Relaxed structures from a DFT study of Al(CH3)3 adsorbed on Al-terminated Al3Ti(110) precovered with 17.1 Al per nm²

They can include metastable forms and reference structures, such as a clean host or a free molecule. Learned potentials proposed many of the starting structures, and made any amorphous part.

A slab (Al91C3H9Ti18), relaxed in rev-vdW-DF2 with the first 48 atoms held:
121
Lattice="10.842 0 0 -2.7105 12.9145 0 0 0 27.5" pbc="T T F"
Al 1.355 2.152 6
Al 4.066 2.152 6
Al 6.776 2.152 6
Al 9.487 2.152 6
Al -1.355 6.457 6
Al 1.355 6.457 6
Al 4.066 6.457 6
Al 6.776 6.457 6
Al -1.355 10.762 6
Al 1.355 10.762 6
Al 4.066 10.762 6
Al 6.776 10.762 6
Al 0 0 7.355
Ti 2.711 0 7.355
Al 5.421 0 7.355
Ti 8.132 0 7.355
Ti 0 4.305 7.355
Al 2.71 4.305 7.355
Ti 5.421 4.305 7.355
Al 8.132 4.305 7.355
Al 0 8.61 7.355
Ti 2.711 8.61 7.355
Al 5.421 8.61 7.355
Ti 8.131 8.61 7.355
Al 1.355 2.152 8.71
Al 4.066 2.152 8.71
Al 6.776 2.152 8.71
Al 9.487 2.152 8.71
Al -1.355 6.457 8.71
Al 1.355 6.457 8.71
Al 4.066 6.457 8.71
Al 6.776 6.457 8.71
Al -1.355 10.762 8.71
Al 1.355 10.762 8.71
Al 4.066 10.762 8.71
Al 6.776 10.762 8.71
Ti 0 0 10.066
Al 2.711 0 10.066
Ti 5.421 0 10.066
Al 8.132 0 10.066
Al 0 4.305 10.066
Ti 2.71 4.305 10.066
Al 5.421 4.305 10.066
Ti 8.132 4.305 10.066
Ti 0 8.61 10.066
Al 2.711 8.61 10.066
Ti 5.421 8.61 10.066
Al 8.131 8.61 10.066
Al 9.487 2.149 11.421
Al 1.351 2.152 11.412
Al 4.061 2.158 11.414
Al 6.78 2.157 11.395
Al -1.354 6.457 11.415
Al 1.351 6.459 11.411
Al 4.067 6.462 11.408
Al 6.773 6.461 11.406
Al -1.361 10.767 11.404
Al 1.356 10.762 11.406
Al 4.065 10.766 11.406
Al 6.781 10.764 11.4
Ti 2.704 0.005 12.714
Ti 8.141 0.006 12.707
Ti 5.417 4.315 12.723
Ti 2.715 8.621 12.712
Ti 8.134 8.619 12.714
Ti -0.014 4.311 12.751
Al 2.699 4.316 12.847
Al 8.119 4.319 12.849
Al 5.427 8.648 12.848
Al 0.003 0.004 12.9
Al 5.422 0.017 12.855
Al 0.002 8.646 12.855
Al 9.491 2.142 14.148
Al 1.336 2.168 14.138
Al 4.061 2.172 14.129
Al 6.789 2.179 14.103
Al -1.339 6.515 14.142
Al 1.374 6.514 14.129
Al 4.088 6.511 14.124
Al 6.786 6.503 14.118
Al -1.358 10.801 14.119
Al 1.36 10.797 14.128
Al 4.068 10.79 14.125
Al 6.786 10.79 14.114
Al 8.156 0.012 15.479
Al 2.604 0.087 15.498
Al 5.535 4.381 15.523
Al 2.725 8.684 15.515
Al 8.138 8.727 15.525
Al 0.118 4.445 15.552
Al 5.393 0.088 15.713
Al 2.848 4.465 15.669
Al 8.239 4.479 15.671
Al 0.012 8.748 15.731
Al 5.436 8.709 15.721
Al 10.755 0.389 16.212
Al 6.881 2.251 16.838
Al 4.172 2.296 16.947
Al 1.544 2.396 16.944
Al -1.308 6.649 16.976
Al 1.4 6.612 16.97
Al 4.122 6.585 16.982
Al 6.814 6.596 16.956
Al -1.397 10.945 16.952
Al 1.34 10.906 16.975
Al 4.046 10.856 16.975
Al 6.764 10.898 16.963
Al 9.619 2.691 17.288
H -0.385 4.123 18.989
Al 7.844 2.489 19.355
C 9.909 3.24 19.37
H 8.73 0.063 19.625
H 6.927 4.909 19.596
H -0.203 2.498 19.723
H 5.664 3.733 20.012
C 6.741 3.948 20.102
H 7.06 0.182 20.214
C 8.027 0.708 20.177
H 9.417 3.662 20.271
H 8.397 0.791 21.213
H 6.962 4.088 21.175

A slab (Al91C3H9Ti18), relaxed in rev-vdW-DF2 with the first 48 atoms held:
121
Lattice="10.842 0 0 -2.7105 12.9145 0 0 0 27.5" pbc="T T F"
Al 1.355 2.152 6
Al 4.066 2.152 6
Al 6.776 2.152 6
Al 9.487 2.152 6
Al -1.355 6.457 6
Al 1.355 6.457 6
Al 4.066 6.457 6
Al 6.776 6.457 6
Al -1.355 10.762 6
Al 1.355 10.762 6
Al 4.066 10.762 6
Al 6.776 10.762 6
Al 0 0 7.355
Ti 2.711 0 7.355
Al 5.421 0 7.355
Ti 8.132 0 7.355
Ti 0 4.305 7.355
Al 2.71 4.305 7.355
Ti 5.421 4.305 7.355
Al 8.132 4.305 7.355
Al 0 8.61 7.355
Ti 2.711 8.61 7.355
Al 5.421 8.61 7.355
Ti 8.131 8.61 7.355
Al 1.355 2.152 8.71
Al 4.066 2.152 8.71
Al 6.776 2.152 8.71
Al 9.487 2.152 8.71
Al -1.355 6.457 8.71
Al 1.355 6.457 8.71
Al 4.066 6.457 8.71
Al 6.776 6.457 8.71
Al -1.355 10.762 8.71
Al 1.355 10.762 8.71
Al 4.066 10.762 8.71
Al 6.776 10.762 8.71
Ti 0 0 10.066
Al 2.711 0 10.066
Ti 5.421 0 10.066
Al 8.132 0 10.066
Al 0 4.305 10.066
Ti 2.71 4.305 10.066
Al 5.421 4.305 10.066
Ti 8.132 4.305 10.066
Ti 0 8.61 10.066
Al 2.711 8.61 10.066
Ti 5.421 8.61 10.066
Al 8.131 8.61 10.066
Al 1.355 2.151 11.411
Al 4.067 2.152 11.407
Al 6.775 2.152 11.406
Al 9.486 2.151 11.412
Al 1.356 6.456 11.408
Al 4.064 6.456 11.408
Al 6.777 6.456 11.409
Al 9.486 6.456 11.407
Al -1.355 10.761 11.411
Al 1.354 10.761 11.409
Al 4.067 10.761 11.411
Al 6.775 10.761 11.409
Ti -0.001 4.303 12.706
Ti 5.421 4.301 12.71
Ti 2.71 8.605 12.71
Ti 8.131 8.606 12.712
Ti 0.002 12.911 12.721
Ti 5.418 12.91 12.72
Al 2.71 12.91 12.85
Al 2.709 4.301 12.864
Al 8.133 4.301 12.865
Al -0.001 8.595 12.858
Al 5.422 8.596 12.857
Al 8.131 12.909 12.861
Al 1.356 2.145 14.132
Al 4.068 2.146 14.125
Al 6.773 2.146 14.125
Al 9.484 2.146 14.131
Al 1.356 6.441 14.129
Al 4.066 6.442 14.131
Al 6.777 6.444 14.13
Al 9.484 6.442 14.13
Al -1.356 10.745 14.133
Al 1.353 10.739 14.131
Al 4.069 10.739 14.131
Al 6.776 10.745 14.132
Al -0.001 4.279 15.503
Al 5.42 4.269 15.508
Al 2.711 8.569 15.511
Al 8.129 8.58 15.517
Al -0.005 12.876 15.531
Al 5.426 12.876 15.531
Al -0.003 8.564 15.734
Al 5.422 8.563 15.736
Al 2.711 12.83 15.692
Al 8.131 12.863 15.734
Al 2.714 4.248 15.77
Al 8.126 4.251 15.77
Al 4.059 2.063 16.949
Al 1.344 2.107 16.961
Al 6.785 2.063 16.954
Al 9.498 2.108 16.955
Al 1.358 6.407 16.968
Al 4.065 6.409 16.976
Al 6.776 6.411 16.971
Al 9.482 6.41 16.973
Al -1.353 10.71 16.973
Al 1.353 10.693 16.971
Al 4.068 10.693 16.968
Al 6.773 10.711 16.978
H 0.958 12.791 19.275
H 4.534 12.857 19.283
Al 5.416 1.86 19.574
H 4.482 4.303 19.667
H 6.262 4.335 19.663
H 2.829 1.34 19.849
C 3.772 0.775 19.906
C 7.101 0.837 19.912
H 8.02 1.44 19.864
C 5.382 3.787 20.041
H 3.877 0.415 20.948
H 7 0.474 20.954
H 5.383 3.899 21.14

A slab (Al91C3H9Ti18), relaxed in rev-vdW-DF2 with the first 48 atoms held:
121
Lattice="10.842 0 0 -2.7105 12.9145 0 0 0 27.5" pbc="T T F"
Al 1.355 2.152 6
Al 4.066 2.152 6
Al 6.776 2.152 6
Al 9.487 2.152 6
Al -1.355 6.457 6
Al 1.355 6.457 6
Al 4.066 6.457 6
Al 6.776 6.457 6
Al -1.355 10.762 6
Al 1.355 10.762 6
Al 4.066 10.762 6
Al 6.776 10.762 6
Al 0 0 7.355
Ti 2.711 0 7.355
Al 5.421 0 7.355
Ti 8.132 0 7.355
Ti 0 4.305 7.355
Al 2.71 4.305 7.355
Ti 5.421 4.305 7.355
Al 8.132 4.305 7.355
Al 0 8.61 7.355
Ti 2.711 8.61 7.355
Al 5.421 8.61 7.355
Ti 8.131 8.61 7.355
Al 1.355 2.152 8.71
Al 4.066 2.152 8.71
Al 6.776 2.152 8.71
Al 9.487 2.152 8.71
Al -1.355 6.457 8.71
Al 1.355 6.457 8.71
Al 4.066 6.457 8.71
Al 6.776 6.457 8.71
Al -1.355 10.762 8.71
Al 1.355 10.762 8.71
Al 4.066 10.762 8.71
Al 6.776 10.762 8.71
Ti 0 0 10.066
Al 2.711 0 10.066
Ti 5.421 0 10.066
Al 8.132 0 10.066
Al 0 4.305 10.066
Ti 2.71 4.305 10.066
Al 5.421 4.305 10.066
Ti 8.132 4.305 10.066
Ti 0 8.61 10.066
Al 2.711 8.61 10.066
Ti 5.421 8.61 10.066
Al 8.131 8.61 10.066
Al 1.355 2.154 11.411
Al 4.066 2.155 11.412
Al 6.777 2.153 11.405
Al 9.486 2.153 11.408
Al -1.354 6.458 11.41
Al 1.355 6.458 11.411
Al 4.067 6.458 11.409
Al 6.775 6.459 11.41
Al -1.356 10.764 11.408
Al 1.356 10.763 11.407
Al 4.065 10.763 11.409
Al 6.778 10.764 11.407
Ti 2.711 0.002 12.706
Ti 8.132 0.004 12.71
Ti -0.002 4.309 12.722
Ti 5.423 4.309 12.72
Ti 2.711 8.613 12.711
Ti 8.132 8.615 12.71
Al 8.131 4.31 12.85
Al 0.001 0.004 12.866
Al 5.42 0.004 12.864
Al 2.71 4.311 12.861
Al 0 8.624 12.859
Al 5.42 8.624 12.856
Al 1.354 2.159 14.132
Al 4.067 2.16 14.132
Al 6.779 2.161 14.124
Al 9.484 2.159 14.127
Al -1.353 6.48 14.132
Al 1.356 6.475 14.133
Al 4.066 6.475 14.132
Al 6.773 6.481 14.129
Al -1.357 10.779 14.129
Al 1.357 10.777 14.131
Al 4.065 10.776 14.13
Al 6.776 10.778 14.131
Al 2.709 0.026 15.503
Al 8.131 0.036 15.509
Al 0.006 4.344 15.533
Al 5.418 4.344 15.53
Al 2.712 8.639 15.517
Al 8.13 8.653 15.511
Al 2.713 4.357 15.734
Al 8.132 4.39 15.692
Al 0.002 8.655 15.736
Al 5.418 8.659 15.734
Al -0.007 0.062 15.776
Al 5.424 0.051 15.764
Al 6.767 2.238 16.948
Al 1.367 2.2 16.96
Al 4.056 2.196 16.956
Al 9.492 2.248 16.96
Al -1.354 6.526 16.973
Al 1.354 6.509 16.973
Al 4.069 6.51 16.978
Al 6.773 6.53 16.964
Al -1.359 10.814 16.968
Al 1.358 10.809 16.973
Al 4.065 10.809 16.972
Al 6.776 10.811 16.975
H -0.802 4.266 19.3
H 6.496 4.569 19.286
Al 8.085 2.468 19.58
H 7.001 0.084 19.683
H 6.066 12.862 19.68
H 5.538 3.165 19.821
H -0.129 2.717 19.875
C 9.834 3.378 19.919
C 6.518 3.66 19.908
C 7.93 0.548 20.054
H 9.748 3.739 20.963
H 6.622 3.998 20.957
H 7.923 0.442 21.154

A slab (Al91C3H9Ti18), relaxed in rev-vdW-DF2 with the first 48 atoms held:
121
Lattice="10.842 0 0 -2.7105 12.9145 0 0 0 27.5" pbc="T T F"
Al 1.355 2.152 6
Al 4.066 2.152 6
Al 6.776 2.152 6
Al 9.487 2.152 6
Al -1.355 6.457 6
Al 1.355 6.457 6
Al 4.066 6.457 6
Al 6.776 6.457 6
Al -1.355 10.762 6
Al 1.355 10.762 6
Al 4.066 10.762 6
Al 6.776 10.762 6
Al 0 0 7.355
Ti 2.711 0 7.355
Al 5.421 0 7.355
Ti 8.132 0 7.355
Ti 0 4.305 7.355
Al 2.71 4.305 7.355
Ti 5.421 4.305 7.355
Al 8.132 4.305 7.355
Al 0 8.61 7.355
Ti 2.711 8.61 7.355
Al 5.421 8.61 7.355
Ti 8.131 8.61 7.355
Al 1.355 2.152 8.71
Al 4.066 2.152 8.71
Al 6.776 2.152 8.71
Al 9.487 2.152 8.71
Al -1.355 6.457 8.71
Al 1.355 6.457 8.71
Al 4.066 6.457 8.71
Al 6.776 6.457 8.71
Al -1.355 10.762 8.71
Al 1.355 10.762 8.71
Al 4.066 10.762 8.71
Al 6.776 10.762 8.71
Ti 0 0 10.066
Al 2.711 0 10.066
Ti 5.421 0 10.066
Al 8.132 0 10.066
Al 0 4.305 10.066
Ti 2.71 4.305 10.066
Al 5.421 4.305 10.066
Ti 8.132 4.305 10.066
Ti 0 8.61 10.066
Al 2.711 8.61 10.066
Ti 5.421 8.61 10.066
Al 8.131 8.61 10.066
Al 1.356 2.154 11.411
Al 4.066 2.154 11.412
Al 6.777 2.153 11.405
Al 9.486 2.152 11.408
Al -1.354 6.458 11.41
Al 1.355 6.458 11.411
Al 4.067 6.458 11.409
Al 6.775 6.458 11.41
Al -1.356 10.763 11.408
Al 1.356 10.763 11.407
Al 4.065 10.763 11.409
Al 6.778 10.763 11.407
Ti 2.711 0.001 12.706
Ti 8.132 0.004 12.71
Ti -0.002 4.309 12.722
Ti 5.423 4.309 12.72
Ti 2.711 8.613 12.711
Ti 8.132 8.615 12.71
Al 8.131 4.31 12.85
Al 0.002 0.004 12.865
Al 5.42 0.004 12.864
Al 2.711 4.311 12.861
Al 0.001 8.624 12.858
Al 5.42 8.624 12.856
Al 1.354 2.159 14.132
Al 4.068 2.159 14.131
Al 6.78 2.16 14.124
Al 9.485 2.158 14.125
Al -1.352 6.48 14.132
Al 1.356 6.474 14.133
Al 4.066 6.475 14.132
Al 6.774 6.48 14.13
Al -1.356 10.779 14.129
Al 1.358 10.777 14.13
Al 4.065 10.775 14.13
Al 6.777 10.777 14.13
Al 2.711 0.025 15.503
Al 8.133 0.035 15.508
Al 0.008 4.343 15.532
Al 5.42 4.343 15.531
Al 2.713 8.638 15.517
Al 8.131 8.651 15.511
Al 2.715 4.356 15.734
Al 8.134 4.389 15.692
Al 0.003 8.654 15.735
Al 5.42 8.657 15.735
Al -0.004 0.059 15.774
Al 5.427 0.051 15.766
Al 6.77 2.238 16.949
Al 1.37 2.198 16.96
Al 4.058 2.196 16.956
Al 9.496 2.245 16.954
Al -1.352 6.524 16.974
Al 1.355 6.508 16.973
Al 4.07 6.508 16.978
Al 6.775 6.527 16.966
Al -1.358 10.812 16.968
Al 1.36 10.808 16.973
Al 4.066 10.808 16.971
Al 6.778 10.81 16.975
H -0.832 4.292 19.288
H 6.449 4.484 19.295
Al 8.114 2.435 19.574
H 6.173 12.851 19.647
H 7.106 0.019 19.671
H 5.546 3.046 19.838
H -0.11 2.767 19.865
C 9.833 3.4 19.911
C 6.509 3.573 19.914
C 8.025 0.508 20.036
H 9.74 3.762 20.954
H 6.614 3.913 20.963
H 8.034 0.393 21.135

A slab (Al91C3H9Ti18), relaxed in rev-vdW-DF2 with the first 48 atoms held:
121
Lattice="10.842 0 0 -2.7105 12.9145 0 0 0 27.5" pbc="T T F"
Al 1.355 2.152 6
Al 4.066 2.152 6
Al 6.776 2.152 6
Al 9.487 2.152 6
Al -1.355 6.457 6
Al 1.355 6.457 6
Al 4.066 6.457 6
Al 6.776 6.457 6
Al -1.355 10.762 6
Al 1.355 10.762 6
Al 4.066 10.762 6
Al 6.776 10.762 6
Al 0 0 7.355
Ti 2.711 0 7.355
Al 5.421 0 7.355
Ti 8.132 0 7.355
Ti 0 4.305 7.355
Al 2.71 4.305 7.355
Ti 5.421 4.305 7.355
Al 8.132 4.305 7.355
Al 0 8.61 7.355
Ti 2.711 8.61 7.355
Al 5.421 8.61 7.355
Ti 8.131 8.61 7.355
Al 1.355 2.152 8.71
Al 4.066 2.152 8.71
Al 6.776 2.152 8.71
Al 9.487 2.152 8.71
Al -1.355 6.457 8.71
Al 1.355 6.457 8.71
Al 4.066 6.457 8.71
Al 6.776 6.457 8.71
Al -1.355 10.762 8.71
Al 1.355 10.762 8.71
Al 4.066 10.762 8.71
Al 6.776 10.762 8.71
Ti 0 0 10.066
Al 2.711 0 10.066
Ti 5.421 0 10.066
Al 8.132 0 10.066
Al 0 4.305 10.066
Ti 2.71 4.305 10.066
Al 5.421 4.305 10.066
Ti 8.132 4.305 10.066
Ti 0 8.61 10.066
Al 2.711 8.61 10.066
Ti 5.421 8.61 10.066
Al 8.131 8.61 10.066
Al 1.349 2.147 11.403
Al 6.772 2.149 11.405
Al 4.065 2.15 11.406
Al 9.49 2.152 11.402
Al 1.356 6.454 11.41
Al 4.061 6.452 11.405
Al 6.776 6.456 11.417
Al 9.481 6.457 11.409
Al -1.36 10.761 11.413
Al 1.348 10.757 11.413
Al 4.068 10.757 11.398
Al 6.776 10.766 11.421
Ti 0.002 4.295 12.713
Ti 5.421 4.293 12.712
Ti 2.704 8.6 12.723
Ti 8.115 8.603 12.749
Ti -0.009 12.905 12.71
Ti 5.427 12.912 12.71
Al 5.406 8.597 12.847
Al 2.711 4.265 12.852
Al 8.137 4.268 12.851
Al -0.013 8.597 12.851
Al -2.708 12.911 12.902
Al 2.708 12.896 12.857
Al 1.352 2.113 14.119
Al 4.064 2.114 14.125
Al 6.771 2.123 14.127
Al 9.497 2.125 14.116
Al -1.335 6.4 14.128
Al 1.374 6.404 14.126
Al 4.071 6.408 14.117
Al 6.793 6.4 14.142
Al -1.376 10.746 14.136
Al 1.346 10.739 14.128
Al 4.073 10.736 14.107
Al 6.779 10.772 14.15
Al 0.007 4.193 15.527
Al 5.418 4.222 15.511
Al 2.812 8.529 15.522
Al 8.25 8.472 15.549
Al -0.109 12.833 15.493
Al 5.434 12.894 15.479
Al 2.711 4.186 15.725
Al 8.14 4.182 15.726
Al 0.131 8.431 15.682
Al 5.522 8.449 15.663
Al 2.67 12.818 15.72
Al 8.045 12.527 16.198
Al 4.164 10.66 16.839
Al -1.171 10.519 16.938
Al 1.312 1.984 16.95
Al 4.04 2.019 16.964
Al 6.745 2.043 16.982
Al 9.473 2 16.963
Al -1.317 6.296 16.972
Al 1.407 6.305 16.973
Al 4.097 6.326 16.958
Al 6.816 6.283 16.976
Al 1.456 10.608 16.953
Al 6.908 10.225 17.288
H 7.733 8.782 18.982
C 7.193 9.666 19.369
Al 5.138 10.442 19.355
H 4.163 8.044 19.598
H 6.062 12.856 19.613
H 7.929 10.399 19.726
H 2.942 9.251 20.048
C 4.013 9.007 20.114
C 5.344 12.227 20.165
H 4.385 12.769 20.192
H 6.697 9.242 20.267
H 4.251 8.853 21.182
H 5.706 12.145 21.205
